Ca3Cu4Si2 (C2/m), neutral Si interstitial, 27-atom cell by HSE06 hybrid DFT → average DOS within approximately ±0.4 eV of the Fermi level 0.293 states/eV per atom
LaAlGe2, (001)-oriented film, about 7 Å thick (on the ordered crystal's own axes), with Sn for the outermost Al by vdW-DF-C09 → work function φ 3.86 eV
hexagonal Y3Rh3In2 (No. 193), point defect Sn_In, 1 in 8 by DFT (PBEsol) → average DOS within approximately ±0.4 eV of the Fermi level 0.656 states/eV per atom
orthorhombic In3GaP2Sb2 (No. 38) by MS2 → V/N 28.5 A^3/atom
tetragonal CaScTiPt2 (No. 119) by DFT (PBEsol) → average DOS within approximately ±0.2 eV of the Fermi level 0.848 states/eV per atom, arithmetic mean of the Voigt and Reuss shear moduli 30.06 GPa, Young's modulus E in the Hill approximation 82.53 GPa, C11 137.3 GPa, C12 89.13 GPa, C13 91.96 GPa
tetragonal La5AgIn4(1 0 1) surface (No. 123), 10.9 Å film by HSE12 (remark: doubtful: it includes the strain energy of another functional's geometry) → E_surf 1.10 J/m2
trigonal RbMgCrBr6 (No. 149) by HISS → maximum site-projected spin moment 3.057 Bohr magnetons
monoclinic CaOCl (No. 12), nanosheet, 3 layers by r2SCAN+D3(BJ) → electron affinity 4.20 eV
In2Ga3P2Sb3 (Cm), (010) surface, 8.5 Å film by HSE06 hybrid DFT → average nearest-neighbor distance 2.483 angstrom, slab thickness between the outermost nuclei 7.457 angstrom, shortest interatomic distance 2.328 angstrom
Cd8SSe7 (P3m1), Zn substituting for Cd (site 7 of 8), 1 in 24 by DFT (PBEsol) → energy of substitution -0.19 eV
WMo2S4Te2 (Cm), sheet, 1 layer by HISS+SOC → electron affinity 3.73 eV
tetragonal Cs3ReO4(1 0 0) surface (No. 121), 16.8 Å film by MS-B86bl → ionization potential 2.57 eV
tetragonal Ru2IrSi3(1 1 0) surface (No. 123), 10.4 Å film by DFT (PBEsol) → E_surf 1.16 J/m2
Ca2NH (R-3m), (11-20) surface, 14.1 Å film by r2SCAN meta-GGA → electron affinity 1.38 eV
rhombohedral NiGaF6(10-10) surface (No. 148), 5.6 Å film by DFT (PBEsol) → E_surf 0.57 J/m2
rhombohedral SrZn3 (No. 166) by HSE06 hybrid DFT → average DOS within approximately ±0.2 eV of the Fermi level 0.386 states/eV per atom, mean Fermi velocity ⟨v_F⟩ 8.095 10⁵ m/s
trigonal NaBa3Ta2O9 (No. 164), point defect N_O (next to 2 Ta), 1 in 18 by r2SCAN meta-GGA → average DOS within approximately ±0.4 eV of the Fermi level 0.458 states/eV per atom
cubic V6RhPt (No. 200) by HISS → average DOS within approximately ±0.4 eV of the Fermi level 0.628 states/eV per atom
triclinic Cd5ZnS2Te4 (No. 1), point defect I_Te (site 3 of 4), 1 in 8 by HSE06 hybrid DFT → theoretical largest eigenvalue gap in the neighborhood of the Fermi level 1.384 eV, theoretical gap between the highest occupied and lowest unoccupied levels 0.000 eV
orthorhombic Fe2Co2Pd4AsP3 (No. 42) by r2SCAN meta-GGA → D_calc 8.859 g cm⁻³, average nearest-neighbor distance 2.241 angstrom, cell length a 7.245 angstrom, lattice parameter b 7.287 angstrom, cell length c 11.69 angstrom, average distance d_avg from P to the 5 nearest atoms 2.211 angstrom
tetragonal AgGaTe2 (No. 122) by r2SCANh → theoretical largest eigenvalue gap in the neighborhood of the Fermi level 1.246 eV, theoretical gap between the highest occupied and lowest unoccupied levels 1.246 eV; vs experiment: band gap 1.32 eV (chalcopyrite, 298 K, direct)
monoclinic MgBeZn2Te4 (No. 6) by DD-RSH-CAM → theoretical electronic band gap 2.97 eV
tetragonal Ni3CuAl2(1 1 0) surface (No. 123), 8.2 Å film by DFT-LDA (remark: doubtful: it includes the strain energy of another functional's geometry) → E_surf 1.95 J/m2
LuPtSn (P-62m), (10-10) surface, 6.4 Å film by r2SCAN meta-GGA → E_surf 1.42 J/m2
CuSbF6 (P-31c) by DFT-LDA → average DOS within approximately ±0.4 eV of the Fermi level 0.574 states/eV per atom
tetragonal LaOsGe3(1 0 0) surface (No. 107), 13.2 Å film by r2SCAN+D3(BJ) → theoretical electronic band gap 0.00 eV
trigonal HfZrTa2Te8 (No. 164), point defect S_Te (site 1 of 4), 1 in 24 by rVV10 → energy of substitution -1.09 eV
In3Al2N2P3 (Imm2) by DFT (PBEsol) → arithmetic mean of the Voigt and Reuss shear moduli 43.22 GPa, Young's modulus E in the Hill approximation 113.0 GPa, ν_VRH 0.307, theoretical Vickers hardness (H_v, empirical model) 6.526 GPa, polycrystalline P-wave velocity 5.824 km/s
cubic CoCuAl2 (No. 225), point defect Zn_Cu, 1 in 8 by r2SCAN meta-GGA → cell length a 5.789 angstrom, average distance from the dopant site to its 8 nearest neighbors 2.546 angstrom, relative change in volume per atom 0.679 %
tetragonal Sc5NiAg4 (No. 123) by DFT (PBEsol) → average DOS within approximately ±0.2 eV of the Fermi level 0.839 states/eV per atom
hexagonal Y2Pt3Cu (No. 194), point defect Zr_Y, 1 in 12 by HSE06 hybrid DFT → energy of substitution 0.94 eV
Ba3Cr2S6 (R-3c), neutral Ba vacancy, 44-atom cell by AM05 (remark: not the ground state) → total magnetic moment per cell 22 Bohr magnetons, maximum site-projected spin moment 2.984 Bohr magnetons